DFT results

Q: What does hybrid DFT (HSE06) give for a (110) slab of alpha-Mg2O7P2 (outermost layer O, subsurface 3 O, from the bulk band edges)?
A: The electron affinity is 1.07 eV.

Task: estimate the DFT (r2SCAN) result for the (10-1) surface of Lu6Ge4O17 (P2/c) (ending in O (out of LuO3) over O, Ge, Lu, 2 O, LuO2 (out of LuO3) and LuO, from the bulk band edges).
Answer: electron affinity 3.07 eV